DFT results

amorphous InGaZnO4 (cooled at 3 K/ps), O atom (bonded to 1 In, 1 Ga and 1 Zn; to 2 In, 1 Ga and 1 Zn without the defect; 1.60 Å from the defect) at interstitial H (charge -1; as a hydroxyl; nearest metals Ga at 2.3 Å, Zn at 2.5 Å, Zn at 2.6 Å, In at 3.0 Å and Zn at 3.1 Å)
functional: HSE06 on r2SCAN geometries
remark: such values missed their lab check; a learned potential made the glass; it may ionize in a larger cell; metals trap two of the electrons, and in HSE06 such forms are almost never as stable as charge +1; the sign means little, as η is near 1
quadrupole coupling C_Q of ¹⁷O: -3.90 MHz

β-Si3N4(0001), surface coverage 6.0 NH2 nm⁻² and 6.0 NH nm⁻², reaction N-H* + Ta(NtBu)(NEt2)3 → N-Ta(NtBu)(NEt2)2* + HNEt2 (first ligand exchange), surface cell area 1.50 nm²
functional: HSE06-D3(BJ)//r2SCAN+rVV10
remark: not checked against measurements; includes a rearrangement after desorption
desorption energy of the gaseous product: -0.59 eV

suspended 2-cation-layer-thick membrane cut parallel to the (101) plane of polar orthorhombic HfO2 (Pmn2_1), indexed with a = 3.4 Å, b = 5.1 Å, c = 3.8 Å, no adsorbates, positive and negative faces defined by the polarization of the unrelaxed slab
functional: r2SCAN+rVV10
remark: not checked against measurements
energy of the crystal that it was cut from relative to the bulk monoclinic (P21/c) phase: 109.9 meV per cation

H-terminated Si(110) (apart from the reaction site), band of the Ge-Cl stretch of Cl bonded to Ge (mixed with the motion of the slab's own bonds; one mode per cell) at the reacting site after the step SiH2Cl2(g) → SiH2Cl* + Cl* (at two bonded surface atoms (bare Ge and bare Ge)), 1.3 nm² supercell
functional: PBEsol
remark: the product may have lower forms; less sure, as it couples to atoms that were held
harmonic wavenumber: 359 cm-1

gaseous GaF3(NCMe), name: (acetonitrile)trifluorogallium
functional: ωB97M-V//ωB97X-D3(BJ)
C 2p share of the extra electron's orbital in the relaxed anion: 38 %
N 2p share of the extra electron's orbital in the relaxed anion: 35 %
C 2s share of the extra electron's orbital in the relaxed anion: 12 %
H 1s share of the extra electron's orbital in the relaxed anion: 5 %
share of the extra electron's orbital in the relaxed anion that lies outside the free atoms' occupied shells: 8 %
root-mean-square radius of the extra electron's orbital in the relaxed anion: 1.7 Å

a-In–Ga–Zn–O with cation ratio In:Ga:Zn = 1:2:1, Ga atom (neighbours O at 1.88, 1.91, 1.93, 1.99 and 1.99 Å; nearest metal In at 2.71 Å; 4.28 Å from the defect) at an O vacancy (charge +1; the missing O was bonded to 3 Ga; nearest metals Ga at 1.7 Å, Ga at 1.9 Å, Ga at 2.6 Å, Ga at 3.4 Å and Zn at 3.4 Å)
functional: HSE06 on r2SCAN geometries
remark: a learned potential made the glass; this form is never the stable one in HSE06
net s spin on the atom (in its PAW sphere): 0.001 electrons
net p spin on the atom (in its PAW sphere): 0.002 electrons
net d spin on the atom (in its PAW sphere): 0.001 electrons

aluminum nitride [P63mc], ordered alloy with boron at a site fraction x = 1/8 on the aluminum sublattice, wurtzite phase, neutral Al7BN8 cell with P3m1 symmetry, sheared on the (10-10) plane in the [-12-10] direction, all other stresses relaxed to zero
functional: r²SCAN
remark: past the peak, where the crystal may have given way
true shear stress (at 13% shear strain): 12.5 GPa

clean Ru(0001), reaction Ru(tmm)(CO)3 → Ru(tmm)(CO)3* (between the inhibitors; Ru(tmm)(CO)3 = tricarbonyl(trimethylenemethane)ruthenium) at a full inhibitor layer of ethanol (bound by EtOH → C2H5O* + ½ H2; 5.7 per nm²), less one molecule per cell,, 1.57 nm² surface unit cell
functional: rev-vdW-DF2//r2SCAN+rVV10
remark: not checked against measurements; the inhibitors move aside, over an unknown barrier; the top may be a constrained point on the way into the layer
transition-state energy (relative to the separated reactants): 0.35 eV
activation barrier (from the adsorbed state): 0.68 eV

germanium-doped tetragonal-phase ZrO2 (P42/nmc), doping level 6.25% of cation sites, relaxed lattice parameters and positions (zero stress), one Zr30Ge2O64 SQS, no configurational averaging
functional: r2SCAN+rVV10
effective coordination number of Ge: 4.0
mean bond length of Ge: 1.799 Å
effective coordination number of Zr: 6.6
mean bond length of Zr: 2.146 Å
effective coordination number of O: 3.0
mean bond length of O: 2.104 Å

zinc-blende boron phosphide [F-43m], interstitial Ni atom (Ni_{i})
functional: r2SCAN with HSE06 band edges
remark: a lower state may be missing; a further charge may be stable
only stable charge: 0.00 e

gas-phase dissociation MoO2MeCl → MoO2Cl + CH3
functional: ωB97M-V//ωB97X-D3(BJ)
remark: not checked against measurements
bond dissociation energy at 0 K: 2.92 eV

monoclinic P21/c ZrO2 doped with 9.38% Ti on the cation sites, relaxed lattice parameters and positions (zero stress), one Zr29Ti3O64 SQS, no configurational averaging
functional: r2SCAN+rVV10
mean static permittivity (at fixed strain): 21.4
lowest principal static permittivity (at fixed strain): 16.8
middle principal static permittivity (at fixed strain): 22.7
highest principal static permittivity (at fixed strain): 24.8

NiCl2(10-14), reaction Ni(SCH3)* + Cl* + CH3SH(g) → Ni(SCH3)2* + HCl(g) at a top Ni atom (originally bonded to 5 Cl), surface unit cell of 1.44 nm²
functional: r2SCAN+rVV10
remark: not checked against measurements
reaction energy of the ligand's uptake: 0.12 eV

amorphous In-Zn oxide (In:Zn = 1:1), O atom (bonded to 3 In and 1 Zn; 3.39 Å from the defect) at interstitial H (charge -1; as a hydroxyl; nearest metals In at 2.6 Å, In at 2.6 Å, Zn at 2.7 Å, In at 2.7 Å and In at 2.9 Å)
functional: r²SCAN
remark: not checked against measurements; a learned potential made the glass; it may ionize in a larger cell; metals trap two of the electrons, and in HSE06 such forms are almost never as stable as charge +1; without the cell's charged background, about 0.2 eV higher per unit of positive charge; with the core hole its sign may differ
initial-state O 1s binding-energy shift (relative to its element's mean in the defect-free film): -0.01 eV
initial-state O 1s binding-energy shift (relative to the same atom without the defect): -0.12 eV

Lu2Ni2Al [Immm], r2SCAN-optimized geometry with lattice parameters a < b < c
functional: r2SCAN with spin–orbit coupling
mean Fermi velocity: 5.12 ×10⁵ m/s

oxidation of the germanium model compound GeHF2–GeH3 at its Ge–Ge bond by the HO2⁻ anion in water, reactants plus 3 explicit H2O, etchant conc. 1 M, multistep oxidative route
functional: ωB97M-V/SMD//B3LYP-D4
remark: this method missed its lab check; no saddle was found, so a constrained structure stands in for it; in ωB97M-V/SMD it lies below a neighboring minimum, so is no barrier from that side
Gibbs energy of the first transition state relative to the separated reactants (Ge-O forms, 25 °C): 18.7 kJ/mol

platinum [Fm-3m], Pt vacancy at the coherent (111) twin boundary
functional: r²SCAN
remark: not checked against measurements
segregation energy (on the site nearest the fault plane, negative if bound): 0.083 eV
segregation energy (on the lowest site near the fault, negative if bound): -0.036 eV

amorphous In2O3 (a-In2O3), O atom (of a hydroxyl; neighbours In at 2.18 Å (which has 6 O), In at 2.23 Å (5 O), In at 2.36 Å (6 O); H at 0.984 Å; 0.98 Å from the defect) at interstitial H (charge +1; as a hydroxyl; nearest metals In at 2.5 Å, In at 2.6 Å, In at 2.9 Å, In at 3.1 Å and In at 3.3 Å)
functional: r2SCAN with half a core hole
remark: such values missed their lab check; a learned potential made the glass; the structure isn't a minimum in HSE06
shift of the onset of the O K-edge absorption (relative to the same atom without the defect): 2.14 eV
shift of the centroid of the O K-edge absorption (relative to the same atom without the defect): 1.24 eV

O vacancy–NH complex near the amorphous SiO2/amorphous InGaZnO4 interface (model 2), 6.6 Å from interface 1 on the amorphous InGaZnO4 side
functional: TASK
remark: one site in one model; one charge is only metastable; the glass itself may hold the carrier; the passivant doesn't stay bonded at the defect; the same calculation in HSE06 missed its lab check
transition level above valence band of amorphous InGaZnO4 (+2/+1): -0.40 eV

amorphous SiO2 with 4.1×10¹⁴ OH/cm², reaction O-H* + HfCp(NMe2)3 → O-Hf(C5H5)(NMe2)2* + HNMe2 (HfCp(NMe2)3 = (cyclopentadienyl)tris(dimethylamido)hafnium) at a full inhibitor layer of pivalic acid (bound by tBuCOOH + OH* → C5H9O2* + H2O; 2.8 per nm²), less one molecule per cell,, 1.45 nm² surface unit cell
functional: r2SCAN+rVV10
remark: an unconfirmed saddle; one patch of a glass that a learned potential made; the slab has a lower form
Bader charge of the reacting O atom at the transition state: -1.59 e
Bader charge of the reacting H atom at the transition state: 0.50 e
Bader charge of the reacting Hf atom at the transition state: 2.35 e
Bader charge of the reacting N atom at the transition state: -1.20 e

gaseous AlCl(NH2), name: amidochloroaluminium
functional: CCSD(T)//ωB97X-D3(BJ)
remark: not checked against measurements
vertical ionization energy: 8.31 eV
adiabatic ionization energy: 7.30 eV
vertical electron affinity: 1.31 eV
adiabatic electron affinity: 1.73 eV
anion vertical detachment energy: 2.18 eV

the reaction Sc(CH3)I2* + H* → ScI2* + CH4* on Al/Sc-terminated Al3Sc(111)
functional: optB88-vdW//rev-vdW-DF2
remark: this method puts whole depositions too far uphill
reaction energy (each species adsorbed separately): 0.18 eV

the aqueous cleavage of the In-As bond of In(OH)2(H2O)-AsH2 (a cluster model of InAs) by HF, 3 further explicit waters, etchant at 1 mol/L, a path on which the metal first binds the new group
functional: ωB97M-V/C-PCM//B3LYP-D4
remark: this method missed its lab check; the metal has fewer neighbors than in many solids, so may react far more easily than its film; the metal may hold too few waters; ωB97M-V's barriers on metals are below measured ones
Gibbs energy barrier at 25 °C (largest rise from the reactants or any minimum reached first, even off the path): 103.7 kJ/mol
log10 of the Eyring rate per bond in s⁻¹ (25 °C, 1 mol/L of etchant): -5.4

wurtzite ZnO [P63mc], interstitial F, charge -1
functional: HSE06
on-site force constant of F (softest direction): 8.1 eV/Å²
on-site force constant of F (intermediate direction): 11.8 eV/Å²
on-site force constant of F (stiffest direction): 11.8 eV/Å²